Q: What does PBEsol give for CsZn2Al2 (I4/mmm) (remark: without LO-TO splitting)?
A: The highest-frequency Γ mode without LO–TO splitting is 246 cm^-1.